Simulation summary

Within r²SCAN, the R3m phase of InGaZnO4 with fluorine impurities occupying 1% of the oxygen lattice sites (4.9×10²⁰ per cm³) (crystal with Ga and Zn in separate layers, periodic array of neutral dopants, site beside 1 Ga and 3 Zn, at the undoped r2SCAN lattice, site symmetry 3m) (remark: not checked against measurements; another form is close in energy, and other methods may prefer it) is found to have a relative change in lattice parameter c on relaxing the cell of 0.204 %, a stress-free strain perpendicular to c of 0.066 %, a solute lattice expansion coefficient (linear strain per solute number density) of 2.28 Å³ and a calculated Eg(strained) − Eg(unstrained) for the dopant-induced lattice strain alone of -0.015 eV.